LuNSc2Zn (P4/mmm, No. 123) / HISS / near-Fermi-level density of states (DOS, window half-width ≈ 0.2 eV) 0.162 states/eV per atom / polycrystalline shear modulus in the Voigt-Reuss-Hill approximation 93.04 GPa / Young's modulus (Voigt–Reuss–Hill average) 218.4 GPa / elastic constant C11 222.6 GPa / elastic constant C12 67.12 GPa / elastic constant C13 45.64 GPa
Pd2PtW (I4/mmm, No. 139), +3% equibiaxial strain in (001) / DFT (r2SCAN) / near-Fermi-level density of states (DOS, window half-width ≈ 0.2 eV) 0.648 states/eV per atom / Fermi-surface average of vF 4.316 10⁵ m/s / energy relative to the unstrained structure 29.59 meV atom⁻¹ / mean in-plane stress σ∥ (positive = tensile) 9.644 GPa
Al2In3P5 (C2/m, No. 12), ε_biax = +2.4% in the (001) plane, all other strains zero / DFT (r2SCAN) / near-Fermi-level density of states (DOS, window half-width ≈ 0.2 eV) 0.439 states/eV per atom / energy relative to the unstrained structure 13.68 meV atom⁻¹ / mean in-plane stress σ∥ (positive = tensile) 4.508 GPa
F6MoNa2 (P-31m, No. 162), +0.75% equibiaxial strain in (10-10) / DFT (LDA) / near-Fermi-level density of states (DOS, window half-width ≈ 0.2 eV) 0.864 states/eV per atom / spin polarisation near the Fermi level 100 % / largest atomic spin magnetic moment 1.611 μB